DFT results

We ran r²SCAN+rVV10 on the ligand transfer Cl* + Zn(C2H5)2 → C2H5* + ZnCl(C2H5), which hands C2H5 to a top Hf atom (originally bonded to 4 O and 3 Cl) on surface-chlorinated monoclinic HfO₂(-111) (Cl coverage: 9.2 atoms/nm²) (in-plane supercell area: 1.31 nm2) (remark: includes the strain of a crowded layer; the saddle covers only part of the step) and found that its qTS(Hf) of the reacting atom (Bader) is 2.56 e, its qTS(Cl) of the reacting atom (Bader) is -0.68 e, its qTS(Zn) of the reacting atom (Bader) is 0.91 e and its qTS(C) of the reacting atom (Bader) is -0.35 e.
When the reaction HfCpCl3 → Hf(C5H5)Cl2* + Cl* (HfCpCl3 = trichloro(cyclopentadienyl)hafnium) at a full inhibitor layer of bis(dimethylamino)dimethylsilane (bound by SiMe2(NMe2)2 → SiC6H17N2* + ½ H2; 1.9 per nm²) on clean (0001) surface of ruthenium (1.57 nm² periodic slab model) is calculated with r²SCAN+rVV10 (remark: the inhibitors move aside, over an unknown barrier), the Bader atomic charge of the Hf atom taking part in the reaction, at the transition state is 2.02 e and the Bader atomic charge of the Cl atom taking part in the reaction, at the transition state is -0.61 e.
When the reaction Hf(NMe2)4 → Hf(NMe2)3* + NMe2* (Hf(NMe2)4 = tetrakis(dimethylamido)hafnium) at a full inhibitor layer of diethyl sulfide (bound by Et2S → C4H9S* + ½ H2; 2.7 per nm²), less one molecule per cell, on clean (111) surface of copper (1.48 nm² periodic slab model) is calculated with r²SCAN+rVV10 (remark: an unconfirmed saddle; the inhibitors move aside, over an unknown barrier), the Bader atomic charge of the Hf atom taking part in the reaction, at the transition state is 2.27 e and the Bader atomic charge of the N atom taking part in the reaction, at the transition state is -1.14 e.
When the reaction O-Hf(OiPr)3* + H2O → O-Hf(OH)(OiPr)2* + iPrOH (co-reactant's ligand exchange; following O-H* + Hf(OiPr)4 → O-Hf(OiPr)3* + iPrOH; the grafted Hf is bonded to one O and one OH of the surface) on α-cristobalite SiO₂(101) terminated by 4.9 non-geminal single silanol groups per nm² (1.63 nm² simulation cell) is calculated with r²SCAN+rVV10 (remark: the reference surface relaxed to a lower form), the Bader atomic charge Q(Hf) of the reacting atom in the transition-state structure is 2.71 e and the Bader atomic charge Q(H) of the reacting atom in the transition-state structure is 0.62 e.
We ran r²SCAN+rVV10 on the ligand transfer F* + Al(CH3)3 → CH3* + AlF(CH3)2, which hands CH3 to a top Hf atom (originally bonded to 6 F) on HfF₄(100) surface (in-plane supercell area: 1.52 nm2) and found that its qTS(Hf) of the reacting atom (Bader) is 2.81 e, its qTS(F) of the reacting atom (Bader) is -0.85 e, its qTS(Al) of the reacting atom (Bader) is 2.41 e and its qTS(C) of the reacting atom (Bader) is -0.54 e.